Compound, System, Theory, Remark, IR intensity per cell from the dynamic dipole normal to the surface [km/mol]
β-Si3N4(0001) with OH and NH coverages of 6.0 and 6.0 nm⁻², "band of the rock of CH3 bonded to Si (mixed with the antisymmetric Si-C stretch of CH3 bonded to Si; the 2nd highest in wavenumber of 3 such; 2 modes per cell) at the reacting site after the step O-H* + SiMe3(NMe2) → O-SiMe3* + HNMe2, lateral cell size 1.5 nm²", rev-vdW-DF2, not checked against measurements; the product may have lower forms, 0.6